Within r2SCAN, t-Hf0.5Zr0.5O2 (space group P42/nmc) co-doped with 6.25% Y and 6.25% Sc on cation sites plus 3.12% compensating V_O per O site (0 GPa, Hf14Zr14Y2Sc2O62 quasirandom supercell, single configuration) (remark: not checked against measurements; the tetragonal cell is distorted, and is tetragonal only on average) is found to have a one third of the trace of the optical dielectric tensor of 4.80.
Within PBEsol, manganese-doped Hf0.5Zr0.5O2 in the polar Pca2_1 phase, Mn on 3.12% of cation sites with compensating V_O on 1.56% of O sites (0 GPa, Zr16Hf15MnO63 quasirandom supercell, single configuration) (remark: not checked against measurements) is found to have a one third of the trace of the optical dielectric tensor of 5.35.
tetragonal (P42/nmc) ZrO2 (clamped to the polar phase's (101) plane at -2% biaxial strain, in its own lowest orientation) was studied in r2SCAN+rVV10 (remark: not checked against measurements), where its one third of the trace of the optical dielectric tensor equals 5.10.
Within r2SCAN, thulium-doped ZrO2 in the polar Pca2_1 phase, Tm on 18.8% of cation sites with compensating V_O on 4.69% of O sites (0 GPa, Zr26Tm6O61 quasirandom supercell, single configuration) (remark: not checked against measurements; the polar phase is strongly distorted) is found to have a one third of the trace of the optical dielectric tensor of 4.79.
polar orthorhombic (Pca21) Hf0.5Zr0.5O2 with La on 3.12% of the cation sites and Ta on 3.12% of the cation sites (0 GPa, Hf15Zr15LaTaO64 quasirandom supercell, single configuration) was studied in r2SCAN+rVV10 (remark: not checked against measurements), where its one third of the trace of the optical dielectric tensor equals 4.92.
monoclinic P21/c ZrO2 co-doped with Mg (3.12%) and W (3.12%) on the cation sublattice (0 GPa, Zr30MgWO64 quasirandom supercell, single configuration) was studied in PBEsol (remark: not checked against measurements), where its one third of the trace of the optical dielectric tensor equals 5.34.
Al-substituted m-phase ZrO2 (P21/c) with an Al cation fraction of 18.8% and a compensating O-vacancy fraction of 4.69% (0 GPa, Zr26Al6O61 quasirandom supercell, single configuration) was studied in HSE06 (remark: not checked against measurements), where its one third of the trace of the optical dielectric tensor equals 4.23.
Sr-doped tetragonal (P42/nmc) HfO2 with Sr on 3.12% of cation sites and compensating vacancies on 1.56% of O sites (epitaxially strained to the (111) plane of the polar phase at +1% biaxial strain, in its own lowest-energy orientation, single Hf31SrO63 SQS) was studied in LDA (remark: not checked against measurements; the tetragonal cell is distorted, and is tetragonal only on average), where its one third of the trace of the optical dielectric tensor equals 5.09.
Bi-substituted m-phase ZrO2 (P21/c) with a Bi cation fraction of 12.5% and a compensating O-vacancy fraction of 3.12% (0 GPa, Zr28Bi4O62 quasirandom supercell, single configuration) was studied in HSE06 (remark: not checked against measurements), where its one third of the trace of the optical dielectric tensor equals 4.62.
Sm-doped tetragonal (P42/nmc) ZrO2 with Sm on 12.5% of cation sites and compensating vacancies on 3.12% of O sites (0 GPa, Zr28Sm4O62 quasirandom supercell, single configuration) was studied in r2SCAN+rVV10 (remark: not checked against measurements; the cell is held, and may deform if free), where its one third of the trace of the optical dielectric tensor equals 4.98.
Within PBEsol, Ti-doped t-HfO2 (P42/nmc, 6.25% Ti on cation sites) (epitaxially strained to the (001) plane of the polar phase at -3% biaxial strain, in its own lowest-energy orientation, single Hf30Ti2O64 SQS) (remark: not checked against measurements; the tetragonal cell is distorted, and is tetragonal only on average) is found to have a one third of the trace of the optical dielectric tensor of 5.21.
the tetragonal P42/nmc phase of HfO2 with 12.5% Ce on cation sites, the dopants filling neighbouring cation planes one after another, planes normal to the polar phase's b axis (fully relaxed Hf28Ce4O64 supercell) was studied in PBEsol (remark: not checked against measurements), where its one third of the trace of the optical dielectric tensor equals 5.54.
m-phase ZrO2 (space group P21/c) with 12.5% Si on the cation sublattice in a clustered, adjacent-site configuration (fully relaxed Zr28Si4O64 supercell) was studied in LDA (remark: not checked against measurements), where its one third of the trace of the optical dielectric tensor equals 5.04.
Within PBEsol, t-ZrO2 (space group P42/nmc) co-doped with 3.12% La and 3.12% Gd on cation sites plus 1.56% compensating V_O per O site (0 GPa, Zr30LaGdO63 quasirandom supercell, single configuration) (remark: not checked against measurements) is found to have a one third of the trace of the optical dielectric tensor of 5.52.
ZrO2 in the polar orthorhombic Pca2_1 structure with Al replacing 6.25% and Si replacing 3.12% of the cations, charge-balanced by vacancies on 1.56% of the O sites (0 GPa, Zr29Al2SiO63 quasirandom supercell, single configuration) was studied in PBEsol (remark: not checked against measurements; the polar phase is strongly distorted), where its one third of the trace of the optical dielectric tensor equals 5.33.
Within LDA, HfO2 in the polar orthorhombic Pca2_1 structure with Y replacing 6.25% and Ti replacing 3.12% of the cations, charge-balanced by vacancies on 1.56% of the O sites (0 GPa, Hf29Y2TiO63 quasirandom supercell, single configuration) (remark: not checked against measurements) is found to have a one third of the trace of the optical dielectric tensor of 5.14.